Computed values

| crystal | space group | case | theory | result |
|---|---|---|---|---|
| Nb2Cu3Al | P63/mmc | Zr substituting for Nb, 1 in 12 | HSE | density of electronic states g(E) within roughly 0.4 eV on either side of the Fermi level 0.515 states/eV per atom; spin polarisation in the vicinity of the Fermi level -33.85 %; total spin magnetic moment of the cell 11.04 μ_B; maximum site-projected spin moment 1.333 μ_B |
| Ti6VSb2 | P-62m | Sn_Sb, 1 in every 6 substituted | GGA-PBEsol | density of electronic states g(E) within roughly 0.4 eV on either side of the Fermi level 1.029 states/eV per atom |